Calculated properties

HSE06@PBE run on InGaS2 in P-3m1, sheet, 2 layers finished: IP = 6.7 eV